Simulation summary

Ba2 N2 Zn1 (I4/mmm) | TPSS | mean electron mass 0.79 m_e
Mg2 N2 Sr1 (P-3m1), under biaxial strain of +1.6% in the (0001) plane | DFT-r2SCAN | mean electron mass 0.22 m_e
Li1 Se2 Y1 (R-3m) | DFT-PBEsol | mean electron mass 0.40 m_e
delafossite CuGaO2 (R-3m) | DFT-PBEsol | mean electron mass 0.47 m_e